First-principles data

Calculations on a S-for-O substitution (S_O) (site 2 of 3) in CaMg3O4 (Pmmm) (1 out of 16) with r²SCAN yield a unit-cell parameter a of 3.126 Å, a unit cell dimension b of 4.505 Å, a lattice parameter c of 6.261 Å, a mean dopant-site bond length (CN = 6) of 2.376 Å and a change in average atomic volume of 4.820 %.
Calculations on IrRh5Al6 (C2/m) with PBEsol yield a DOS within ~0.4 eV of E_F of 0.335 states/eV per atom.
With r²SCAN, we obtain for Co2MoSi3 (11-20) (R3m) (d_slab = 9.5 Å) (remark: doubtful: it includes the strain energy of another functional's geometry) a surface energy γ of 2.33 J m⁻².
With HSE06, we obtain for K2MoCl4Br2 (C2/m) a largest local magnetic moment (spin contribution) of 1.516 Bohr magnetons.
With WC, we obtain for Y2Rh2Au (100) (P4/mbm) (d_slab = 10.7 Å) (remark: doubtful: it includes the strain energy of another functional's geometry) a surface energy γ of 1.63 J m⁻².
With MS-PBEl, we obtain for Er substituting for In in wolframite-type InVO4 (P2/c) (1 in 4) a net spin magnetic moment per cell of 3 Bohr magnetons and a largest local magnetic moment (spin contribution) of 2.884 Bohr magnetons.
With LDA, we obtain for a (10-10) thin film of ScZr2Zn6 (~13 Å thick ({11-20} of the parent hexagonal lattice), outermost Zn replaced by In) a workfunction of 4.66 eV.
With PBEsol, we obtain for Ni3Sb (111) (Pm-3m) (d_slab = 6.4 Å) a calculated band-gap energy of 0.00 eV.
With r²SCAN, we obtain for a Mg-for-Ti substitution (Mg_Ti) in TiTa5Al2C4 (P3m1) (1 out of 4) an energy of substitution of 2.34 eV.
With HSE06, we obtain for the (100) surface of Ti4Nb4Zn (I4/mmm) (18.7 Å film) a calculated band-gap energy of 0.00 eV.
Calculations on a neutral Cu interstitial defect (Cu_i) in K2YSbS4 (P2/m) (supercell of 32 atoms) with DD-r2SCANH yield a calculated gap between the highest occupied and lowest unoccupied levels of 1.391 eV, a net spin magnetic moment per cell of 1 Bohr magnetons and a largest local magnetic moment (spin contribution) of 0.215 Bohr magnetons.
With MN12-SX, we obtain for Mg7Au (Fm-3m) (remark: doubtful) a DOS within ~0.4 eV of E_F of 0.384 states/eV per atom.